DFT results

When InHF2 [P4/mmm] is calculated with GGA-PBE (remark: doubtful), the lowest zone-center optical phonon frequency (negative if imaginary) is 49.16 cm⁻¹. We ran GGA-PBE on BaSrTbTaO6 [F-43m] and found that its total magnetic moment per atom is 0.6 μ_B/atom. When WReS4 [P-6m2] (1 GPa) is calculated with rVV10 (remark: doubtful: the cells may be in different spin or electronic states, so their differences needn't come from the stated change), the D(E) averaged from about 0.2 eV below to about 0.2 eV above E_F is 0.533 states/eV per atom. When MgCdHgSe3 [P3m1] is calculated with GGA-PBEsol, the cell volume per atom is 28 Å³ per atom.